* tetragonal copper(II) oxide (P42/mmc, tetragonal), N at the O position, 1 out of 16: GGA-PBEsol energy of substitution 2.49 eV
* magnesium telluride, film with its surfaces parallel to the (10-10) planes, roughly 12 angstroms thick: LAK VBM depth below vacuum 6.09 eV
* hexagonal C3 Pb1 Si2 (P63mc, hexagonal), neutral C-site vacancy (next to 4 Si), pure-element reservoirs, 36-atom supercell: PBEsol+D3(BJ) (remark: doubtful: it includes the strain energy of another functional's geometry) defect formation energy 3.45 eV
* (001)-oriented tetragonal Cd1 Hf2 surface (I4/mmm, tetragonal), 20.6 Å thick film: MACE-MPA-0 (machine-learned potential) specific surface energy 2.52 J m-2
* hexagonal titanium(II) oxide (P-6m2, hexagonal): GGA-PBEsol enthalpy of formation -2.64 eV atom⁻¹; vs experiment: TiO (cubic, Fm-3m): formation enthalpy -518.6 kJ/mol (298 K)
* tetragonal ordered Na0.5Li0.5Cl (P4/mmm, tetragonal): PET-OMAD-S+D3(BJ) (machine-learned potential) enthalpy of formation -1.92 eV atom⁻¹
* LiPN2 (I-42d), (110) surface, 4.8 Å film: GGA-PBE electron affinity χ 2.85 eV
* hexagonal Al5 Mo1 (P6322, hexagonal), Zn at the Al position (site 1 of 3), 1 out of 30: MACE-MPA-0 (machine-learned potential) energy of substitution 0.18 eV
* (100)-oriented orthorhombic Ge2 Pd1 Pt1 surface (Pmn21, orthorhombic), 3.7 Å thick film: GGA-PBE specific surface energy 0.75 J m-2
* orthorhombic O3 Pb1 Sn2 (Pmmn, orthorhombic), atomically thin sheet, 1 layer thick: LDA cleavage energy 0.48 J m-2
* (11-20)-oriented rhombohedral C1 Ge1 Si1 Sn1 surface (R3m, rhombohedral), 7.5 Å thick film: GGA-PBE VBM depth below vacuum 4.49 eV
* orthorhombic Cs1 Pt3 Rb1 S4 (Fmm2, orthorhombic): PBE0@PBE computed E_gap 3.31 eV
* trigonal C1 Hf2 N1 (P-3m1, trigonal): PET-OMAD-S (machine-learned potential) atomic volume 11.9 Å³/atom
* (010)-oriented orthorhombic Al1 As2 In2 P1 surface (Imm2, orthorhombic), 18.7 Å thick film: BLYP electron affinity χ 3.88 eV
* (001)-oriented alpha-Sr2CrO4 surface, 6.4 Å thick film: r²SCAN (remark: doubtful: it includes the strain energy of another functional's geometry) specific surface energy 0.71 J m-2
* TaTiSi2 (Cmmm), (010) surface, 11.1 Å film: r2SCAN+SOC (remark: doubtful: it includes the strain energy of another functional's geometry) specific surface energy 1.31 J m-2